DFT results

When a tetragonal ZrSiS(001) slab [P4/nmm] (sites: 1) is calculated with RPA, on RPBE's structures, the adsorption energy of N in the RPA is 2.01 eV. We ran RPA, on RPBE's structures on a (0001)-oriented surface of hexagonal TiMn6Ge6 (titanium manganese germanide) [P6/mmm] (sites: 1) and found that its adsorption energy of N in the RPA is 0.38 eV, its adsorption energy of O in the RPA is -0.05 eV and its adsorption energy of N less that of O in the RPA is 0.43 eV. We ran RPA, on RPBE's structures on a δ3-MoN(10-10) slab (sites: 1) and found that its adsorption energy of N in the RPA is -0.30 eV. We ran RPA, on RPBE's structures on the (131) surface of Ti4MoCo [Cmmm] (sites: 1) and found that its adsorption energy of N in the RPA is -2.58 eV. When a (001)-oriented surface of tetragonal TaMoN (tantalum molybdenum nitride) [P4/nmm] (sites: 1) is calculated with RPA, on RPBE's structures, the adsorption energy of N in the RPA is 1.49 eV, the adsorption energy of O in the RPA is -0.40 eV and the adsorption energy of N less that of O in the RPA is 1.89 eV. When the (110) surface of Ni2CuSn [Fm-3m] (sites: 1) is calculated with RPA, on RPBE's structures, the adsorption energy of N in the RPA is 0.48 eV, the adsorption energy of O in the RPA is 0.42 eV and the adsorption energy of N less that of O in the RPA is 0.06 eV.